Crystal & Symmetry & Functional & Result & experimental value \\
\hline
CdCl$_{2}$(0001)/Ge$_{2}$Sb$_{2}$Te$_{5}$(0001) heterostructure & - & r2SCAN+rVV10 with HSE06 band edges & valence band offset (CdCl$_{2}$ relative to Ge$_{2}$Sb$_{2}$Te$_{5}$) -4.17 eV; conduction band offset (CdCl$_{2}$ relative to Ge$_{2}$Sb$_{2}$Te$_{5}$) 0.361 eV & - \\
calcium ferrite-type Al$_{2}$CaO$_{4}$ & - & DFT (r2SCAN) & ΔH$_{f}$ -3.31 eV per atom & Al2CaO4 (P21/c): formation enthalpy -556.18 kcal/mol (298 K) \\
YOF(0001)/MoSe$_{2}$(0001) heterostructure & - & r2SCAN+rVV10 with HSE06 band edges & valence band offset (YOF relative to MoSe$_{2}$) -2.16 eV; conduction band offset (YOF relative to MoSe$_{2}$) 3.10 eV & - \\
ScTi3V4Mo4B8C4 & Cmmm & DFT (r2SCAN) & average volume per atom 10.1 Å³/atom & - \\